NH4Be2(BO3)F2 [R3]
functional: r²SCAN+rVV10
E_form: -2.1 eV/atom

zircon-type CrGdO4
functional: r2SCAN
incompressibility: 131 GPa

La2ZnO4 [Pnma], interstitial Cl
functional: r2SCAN
remark: with the framework broken
binding energy of an extra chlorine atom to the host lattice: -0.05 eV

HgMgSi2As4 [I-4]
functional: r²SCAN+rVV10
density: 5.15 g/cm^3
decomposition energy ΔEd (compound minus competing phases): 18 meV per atom
energy of cohesion: 3.28 eV/atom

Nb8Lu7SrC16 [P-1]
functional: r2SCAN
modulus of rigidity (G): 154 GPa
Young's modulus E: 369 GPa

InBi3S6 [P2_1/m]
functional: r²SCAN+rVV10
density: 6.33 g/cm^3
decomposition energy ΔEd (compound minus competing phases): 45 meV per atom
energy of cohesion: 3.37 eV/atom

Mg4Cu8Ge4Te15S(51-1) surface [Cm]
functional: r2SCAN
E_surf: 0.4 J m⁻²

La3AlTe6 [Cmc21], neutral La vacancy, La-rich
functional: r²SCAN+rVV10
defect formation enthalpy ΔHf: 6.4 eV

Nb4HfSb4 [I4/m]
functional: r2SCAN
modulus of rigidity (G): 58 GPa
Young's modulus E: 145 GPa

Ga8As7P(110) surface [F-43m]
functional: the study of adsorption in HSE06 (starting from r²SCAN's structures)
remark: on one of two sides that nearly tie
CO adsorption energy (HSE06): -0.25 eV

V5Mg8O16 [P1]
functional: r²SCAN+U
mean atomic volume: 10 A^3/atom

SmBiS3 [Pnma]
functional: r²SCAN+rVV10
modulus of rigidity (G): 27 GPa
Young's modulus E: 70 GPa